At the RPBE ΔSCF on r2SCAN+rVV10 geometries level, a Cl atom (bonded to C, and to Cu of the surface; one of 2 alike) of intact adsorbed CCl4 on adsorbate-free Cu(111) (coverage 1.14 × 10¹⁴ cm⁻²) (remark: not checked against measurements; at best metastable, as a reacted form is lower) shows a Cl 2p3/2 binding energy shift relative to Cl bonded to C in gas-phase CCl4 (work function of the adsorbate-free surface added) of -2.28 eV.
At the RPBE ΔSCF on r2SCAN+rVV10 geometries level, a Cl atom (bonded to Si) of intact adsorbed SiMeCl3 on adsorbate-free Rh(111) (coverage 1.01 × 10¹⁴ cm⁻²) (remark: not checked against measurements; at best metastable, as a reacted form is lower; the hole is probably overscreened in this small cell; a charge-transfer final state, so the main line may lie higher) shows a core-level Cl 2p3/2 binding-energy shift (relative to Cl bonded to Si in gaseous SiMeCl3, after adding the adsorbate-free surface's work function) of -0.74 eV.